Calculations on Cs2SN2 [#166] with WC yield a computed band gap of 1.14 eV.

Calculations on Bi3SbNb4O16 [#1] with DFT-PBEsol (remark: doubtful: the cell isn't fully relaxed) yield a static permittivity of 43.4.

Calculations on ordered Rb0.5K0.5Br [#166] with DFT-PBEsol (remark: without LO-TO splitting) yield a top optical phonon of 124 cm-1.

With DFT-r2SCAN, we obtain for CuNi2MnN [#123] (remark: not the ground state) a density of 7.690 g/cm³, a mean distance to the nearest neighbour of 2.036 Å, a lattice constant a of 3.738 Å, a lattice constant c of 3.862 Å and a mean distance from the Ni site to its 2 nearest neighbours of 1.869 Å.